Calculated properties

* Mg3Ga13 in Amm2, Al-on-Ga substitution (site 3 of 7), site fraction 1/26: SOGGA11 (remark: doubtful: it includes the strain energy of another functional's geometry) substitutional energy 0.09 eV
* LaNi6Ge4 in P-6m2, Zn-on-Ge substitution (9-fold site), site fraction 1/12: SOGGA substitutional energy 1.18 eV